Calculated properties

| Formula | Case | Theory | Remark | Relative energy of the final state, referenced to the neutral passivated site and an InP VBM hole [eV] |
|---|---|---|---|---|
| In dangling bond (back-bonded to two P and one O) near the Al2O3/In-terminated InP(001) interface | 0.4 Å into the InP from interface 2, the lower cation-terminated (001) face of InP against Al2O3, total charge +1, reaction: In-H → bare In + H in a nearby bond | r2SCAN | one path at one site in one model; the bonds that change differ from those named; the products have a lower arrangement; not checked against measurements | 0.04 |